First-principles data

When the (001) face of monoclinic Na2SnGeP2 [Pm] is calculated with r2SCAN+rVV10 (remark: may be polar), the E_surf is 0.58 J m⁻².

We ran evGW0 from r2SCAN on rhombohedral Na3Y4AgSe6S2 [R-3m] and found that its smallest direct gap from eigenvalue self-consistent GW0 is 3.78 eV.

When rhombohedral CuTiS2 [R3m] is calculated with r2SCAN meta-GGA, the calculated Eg is 0.00 eV.

We ran HSEsol on triclinic Ba12Zn11Zr2SnS28 [P1] and found that its net spin moment is 0.00 μB/atom.